DFT results

Crystal & Symmetry & Case & Theory & Remark & Isotropic hyperfine constant a(²⁵Mg) [MHz] & ²⁵Mg axial hyperfine parameter b (A∥ = a + 2b) [MHz] \\
\hline
MgO & Fm-3m & Rh on Mg's site, charge 0, spin 1/2, about D4h symmetry, nucleus: Mg with 6 O at 1.98 to 2.12 Å, 4.26 Å from the atom with the most spin, mean of 2 alike & DD-PBE0 on HSE06 geometries & the isotropic part lacks core polarization & -4.38 & -0.41 \\